Calculated properties

compound	method	remark	result
Fm-3m Al(100) on F-43m NiMnSb(110), fit 3	r²SCAN+rVV10	-	interfacial work of separation 2.09 J/m^2; shortest interatomic distance across the interface 2.31 angstrom; work function of Al minus that of NiMnSb -0.181 eV
film of rhombohedral ZnSnF₆ (11-20) on orthorhombic BaTiO₃ (100), coincidence cell 2	r²SCAN+rVV10	-	interfacial work of separation 0.800 J/m^2; shortest interatomic distance across the interface 1.83 angstrom; interface dipole 1.17 eV
film of L10 MnPt (001) on fcc Cu (100)	r²SCAN+rVV10	-	interfacial work of separation 3.51 J/m^2; shortest interatomic distance across the interface 2.44 angstrom; work function of MnPt minus that of Cu 0.579 eV
film of rutile RuO₂ (110) on C15 NdMg₂ (100)	r²SCAN+rVV10	-	interfacial work of separation 6.37 J/m^2; shortest interatomic distance across the interface 1.93 angstrom; work function of RuO₂ minus that of NdMg₂ 1.96 eV
film of tetragonal Sn (100) on orthorhombic AuSn₄ (001)	r²SCAN+rVV10	-	interfacial work of separation 0.932 J/m^2; shortest interatomic distance across the interface 2.97 angstrom; work function of Sn minus that of AuSn₄ -0.202 eV
P-3m1 SiTe2(10-10) on Fm-3m Cu(100), fit 4	r²SCAN+rVV10	-	interfacial work of separation 1.44 J/m^2; shortest interatomic distance across the interface 2.40 angstrom; work function of SiTe₂ minus that of Cu 0.00404 eV
film of monoclinic PrCuS₂ (001) on cubic BAs (110)	r²SCAN+rVV10	-	interfacial work of separation 0.958 J/m^2; shortest interatomic distance across the interface 1.90 angstrom; interface dipole -0.154 eV
film of tetragonal WSi₂ (110) on cubic ZnSe (110)	r²SCAN+rVV10	this method failed a lab check: work of separation	interfacial work of separation 1.08 J/m^2
P-3m1 CaMg2Sb2(10-11) on P3121 Te(10-10)	r²SCAN+rVV10	-	interfacial work of separation 0.444 J/m^2; shortest interatomic distance across the interface 2.86 angstrom; interface dipole -0.514 eV
film of orthorhombic Ca₂SnO₄ (010) on fluorite CaF₂ (111)	r²SCAN+rVV10	-	interfacial work of separation 1.04 J/m^2; shortest interatomic distance across the interface 2.13 angstrom; interface dipole 0.810 eV
film of hexagonal MoTe₂ (0001) on trigonal SrGeTeO₆ (11-20), coincidence cell 2	r²SCAN+rVV10	-	interfacial work of separation 0.324 J/m^2; shortest interatomic distance across the interface 3.08 angstrom; interface dipole -0.234 eV
P21/c Sr2B2O5(100) on I-42d CuGaSe2(101), fit 2	r²SCAN+rVV10	-	interfacial work of separation 1.09 J/m^2; shortest interatomic distance across the interface 1.89 angstrom; interface dipole -2.58 eV
film of α-BaCu₂S₂ (001) on trigonal Te (10-10)	r²SCAN+rVV10	-	interfacial work of separation 0.845 J/m^2; shortest interatomic distance across the interface 2.51 angstrom; interface dipole 0.286 eV
film of palmierite-type Ba₃V₂O₈ (01-12) on orthorhombic PdS₂ (001)	r²SCAN+rVV10	-	interfacial work of separation 0.331 J/m^2; shortest interatomic distance across the interface 2.77 angstrom; interface dipole -0.418 eV
film of hexagonal MoS₂ (0001) on cubic RbI (100)	r²SCAN+rVV10	-	interfacial work of separation 0.228 J/m^2; shortest interatomic distance across the interface 3.58 angstrom; interface dipole 0.168 eV
film of tetragonal BaHI (001) on tetragonal Ba₄As₂O (001)	r²SCAN+rVV10	-	interfacial work of separation 0.222 J/m^2; shortest interatomic distance across the interface 3.67 angstrom; interface dipole 0.101 eV
film of body-centered tetragonal In (001) on δ-Ni₂Si (001)	r²SCAN+rVV10	-	interfacial work of separation 2.40 J/m^2; shortest interatomic distance across the interface 2.53 angstrom; work function of In minus that of Ni₂Si -0.652 eV
film of hexagonal Mg (10-10) on hexagonal NiSb (10-10)	r²SCAN+rVV10	-	interfacial work of separation 1.85 J/m^2; shortest interatomic distance across the interface 2.71 angstrom; work function of Mg minus that of NiSb -1.11 eV
P213 RhSi(100) on Fm-3m Cu(100), fit 3	r²SCAN+rVV10	-	interfacial work of separation 2.85 J/m^2; shortest interatomic distance across the interface 2.24 angstrom; work function of RhSi minus that of Cu 0.0177 eV
film of body-centered tetragonal In (101) on cubic YH₂ (111)	r²SCAN+rVV10	-	interfacial work of separation 1.24 J/m^2; shortest interatomic distance across the interface 2.81 angstrom; work function of In minus that of YH₂ 1.05 eV
Fddd SrN6(113) on C2/m In2Ge2O7(010)	r²SCAN+rVV10	-	interfacial work of separation 1.13 J/m^2; shortest interatomic distance across the interface 2.26 angstrom; interface dipole -0.961 eV
Fm-3m YN(100) on P42/nmc ZrO2(001), fit 3	r²SCAN+rVV10	-	interfacial work of separation 1.38 J/m^2; shortest interatomic distance across the interface 2.07 angstrom; interface dipole -1.86 eV
Fm-3m La(100) on Fm-3m ScS(100)	r²SCAN+rVV10	-	interfacial work of separation 1.62 J/m^2; shortest interatomic distance across the interface 2.89 angstrom; work function of La minus that of ScS 0.0774 eV
film of rock-salt ErAs (100) on cubic MgAu (100)	r²SCAN+rVV10	-	interfacial work of separation 1.48 J/m^2; shortest interatomic distance across the interface 2.52 angstrom; work function of ErAs minus that of MgAu -0.676 eV